Simulation summary

compound & space group & case & theory & deformation potential constant E1 for electrons [eV] \\
\hline
cerussite (CO₃Pb) & - & - & strained cells' levels (r2SCAN, without spin-orbit coupling) & 3.3 \\
SnSe & Pnma & - & strained cells' levels (r2SCAN, without spin-orbit coupling) & 4.4 \\
SbSiTe₃ & R-3, #148 & temperature: 600, bands: hse06, carriers: electrons, doping: 19 & strained cells' levels (r2SCAN, without spin-orbit coupling) & 4.6 \\
BiAl₂S₄ (bismuth aluminum sulfide) & P4/nnc, #126 & - & strained cells' levels (r2SCAN, without spin-orbit coupling) & 1.0 \\
Al₂BiAs (aluminum bismuth arsenide) & I-42d, #122 & - & strained cells' levels (r2SCAN, without spin-orbit coupling) & 1.8 \\
GeS₂ & I-42d, #122 & - & strained cells' levels (r2SCAN, without spin-orbit coupling) & 0.8 \\
HgBeTe₂ (mercury beryllium telluride) & I-42d, #122 & temperature: 600, bands: hse06, carriers: electrons, doping: 19 & strained cells' levels (r2SCAN, without spin-orbit coupling) & 3.8 \\
NaMg₄P₃ (sodium magnesium phosphide) & R-3m, #166 & - & strained cells' levels (r2SCAN, without spin-orbit coupling) & 3.5 \\
ordered ZnSn₀.₅Si₀.₅As₂ & I-4, #82 & - & strained cells' levels (r2SCAN, without spin-orbit coupling) & 7.2 \\
Ag₂MgSnS₄ (silver magnesium tin sulfide) & P-42m, #111 & - & strained cells' levels (r2SCAN, without spin-orbit coupling) & 3.2 \\
AgZn₂AlTe₄ (silver zinc aluminum telluride) & I-42m, #121 & - & strained cells' levels (r2SCAN, without spin-orbit coupling) & 6.1 \\
CaSc₂O₄ (calcium scandium oxide) & Pnma, #62 & - & strained cells' levels (r2SCAN, without spin-orbit coupling) & 1.8 \\
ordered BeSn₀.₅Ge₀.₅P₂ & I-4, #82 & - & strained cells' levels (r2SCAN, without spin-orbit coupling) & 1.6 \\
Bi2OSe2 & C2/m & temperature: 600, bands: hse06, carriers: electrons, doping: 19 & strained cells' levels (r2SCAN, without spin-orbit coupling) & 2.4 \\
ordered Cd₀.₅Zn₀.₅GeP₂ & I-4, #82 & - & strained cells' levels (r2SCAN, without spin-orbit coupling) & 4.1 \\
Sc₃GaO₆ (scandium gallium oxide) & R-3, #148 & - & strained cells' levels (r2SCAN, without spin-orbit coupling) & 1.6 \\
wurtzite-stannite Cu₂HgS₄Si & - & - & strained cells' levels (r2SCAN, without spin-orbit coupling) & 5.4 \\
ordered Hg₀.₅Zn₀.₅Te₀.₇₅Se₀.₂₅ & C2, #5 & - & strained cells' levels (r2SCAN, without spin-orbit coupling) & 6.0 \\
CsZnAuSe₂ (cesium zinc gold selenide) & Cmme, #67 & - & strained cells' levels (r2SCAN, without spin-orbit coupling) & 2.6 \\
ordered Cd₀.₈Zn₀.₂Se & I-4, #82 & temperature: 900, bands: hse06, carriers: electrons, doping: 19 & strained cells' levels (r2SCAN, without spin-orbit coupling) & 4.5 \\
Na₂Se₃Si & Cmc2₁, #36 & - & strained cells' levels (r2SCAN, without spin-orbit coupling) & 0.8 \\
half-Heusler HfNiSn & F-43m & - & strained cells' levels (r2SCAN, without spin-orbit coupling) & 1.0 \\
Cu₂Se₂SiTe₂Zn & Fmm2, #42 & - & strained cells' levels (r2SCAN, without spin-orbit coupling) & 4.0 \\
tetragonal CaO₄W & - & - & strained cells' levels (r2SCAN, without spin-orbit coupling) & 1.2 \\